Simulation summary

- HBr/Ni(111), clean surface, associative (non-dissociative) adsorption at 1.20 nm⁻²: rev-vdW-DF2 (remark: at best metastable, as a reacted form is lower in r2SCAN+rVV10) minimum Br-Ni distance between adsorbate Br and surface Ni 2.54 angstrom